First-principles data

We ran r²SCAN on Eu2Cu5Al5 [Pmmm] and found that its net spin moment is 0.00 μB per atom.

We ran r²SCAN on K2NaPu3O12 [R-3m, no. 166] and found that its net spin moment is 0.06 μB per atom.

We ran r²SCAN on Ni2Pt [Cmcm] and found that its net spin moment is 0.66 μB per atom.

We ran r²SCAN on Zr2Ni17 [R-3m] and found that its net spin moment is 0.38 μB per atom.

We ran r²SCAN on Ni2ZrGe [P63/mmc] and found that its net spin moment is 0.07 μB per atom.

When CdCoPuO6 [P-31c, no. 163] is calculated with r2SCAN+U, the net spin moment is 0.00 μB per atom.

We ran r2SCAN+U on Na3CoO3 [P-1, no. 2] and found that its net spin moment is 0.00 μB per atom.

When BiMn2Se4 [Cmcm, no. 63] is calculated with r²SCAN, the net spin moment is 1.29 μB per atom.

When Cr4RuPt [F-43m] is calculated with r²SCAN, the net spin moment is 0.00 μB per atom.

When LaIrO5 [P-1, no. 2] is calculated with r²SCAN, the net spin moment is 0.00 μB per atom.

When LaY3Mg4 [P4/mmm, no. 123] is calculated with r²SCAN, the net spin moment is 0.02 μB per atom.

We ran r2SCAN+U on V6F13 [P-1, no. 2] and found that its net spin moment is 0.26 μB per atom.

When Co2Ni5Rh4 [C2/m, no. 12] is calculated with r²SCAN, the net spin moment is 1.06 μB per atom.

When ZrFeCoGe2 [I-4m2, no. 119] is calculated with r²SCAN, the net spin moment is 0.00 μB per atom.

When CrAlGe [P3_212, no. 153] is calculated with r²SCAN, the net spin moment is 0.00 μB per atom. Experimentally, CrAlGe (TiSi2 type, orthorhombic, Fddd) has a saturation moment per atom of 0.138 μB (5 K, Arrott plot).

We ran r²SCAN on Zr3Co2Au [P4/mmm, no. 123] and found that its net spin moment is 0.00 μB per atom.